- F4 K1 Tl1 [P3121]: HSE06 hybrid DFT theoretical Eg^dir 4.54 eV, ρ 5.43 g cm⁻³ [experimental value: F4 K1 Tl1 (P31): density 5.65 g/cm³ (measured density)]
- cubic Tl2SiF6 [Fm-3m]: HSE06 hybrid DFT theoretical Eg^dir 6.25 eV, ρ 5.66 g cm⁻³, energy above the lowest-energy combination of other phases -58 meV per atom [experimental value: density 5.72 g/cm³]